According to r2SCAN, Ruddlesden-Popper Ba₄Zr₃S₁₀ [I4/mmm, no. 139] (-3% [110] uniaxial strain) has a calculated electronic band gap of 0.70 eV.
At the r2SCAN level, Zn₃InBiSe₆ [R3, no. 146] shows a volume of 27.0 Å³ per atom.
At the r2SCAN+D3(BJ)-ATM level, C₁₃H₁₀N₄O₅ [C2, no. 5] (remark: doubtful) shows an electron effective mass of 3.63 mₑ.
According to LDA, Pd₇Ag [Fm3̄m, no. 225] has a Poisson's ratio ν_H in the Hill approximation of 0.376, a polycrystalline P-wave velocity of 4.923 km s⁻¹, a polycrystalline transverse sound velocity of 2.198 km s⁻¹ and a Debye temperature Θ_D from the average sound velocity of 304.2 K.
At the r2SCAN level, chalcopyrite AgGaS₂ (+1.6% (110) biaxial strain, out-of-plane dimension fixed) (remark: doubtful: two programs disagree under PBEsol) shows an elastic strain energy of 4.825 meV atom⁻¹.
According to rVV10, V₂Cr₂Al₅ [Immm, no. 71] (+2% isotropic strain within the (001) plane) has a net magnetic moment μ of 0.21 μB/atom.
According to LDA, Ni₂Co₅Cu [Cmmm, no. 65] has a net magnetic moment μ of 1.11 μB/atom.
According to vdW-DF, InGa4P2As3 [Imm2] has a volume of 25.3 Å³ per atom.
At the r2SCAN level, Ir₅Ni₃ [I4̄m2, no. 119] (-2.4% isotropic strain within the (001) plane) shows a unit-cell parameter a of 3.622 angstrom, a c of 15.46 angstrom, a density ρ of 18.63 g/cm^3, an average nearest-neighbour interatomic distance of 2.563 angstrom, a minimum distance from Ni to its nearest neighbors of 2.561 angstrom and a longest Ni–neighbour distance in the first coordination sphere of 2.720 angstrom.
At the r2SCAN level, YLiGa [C2/m, no. 12] shows a formation energy from the elements of -0.45 eV/atom.
According to PET-MAD-S 1.6 (machine-learned potential), IrAsTe [Pca2₁, no. 29] (-0.75% [010] uniaxial strain) has an elastic strain energy of 0.772 meV atom⁻¹ and a σ (uniaxial, tension positive) of -1.696 GPa.
At the vdW-DF2 level, H₅AsCl₂ [Imm2, no. 44] (remark: without LO-TO splitting) shows a maximum zone-center phonon frequency (no LO-TO splitting) of 2120 cm⁻¹.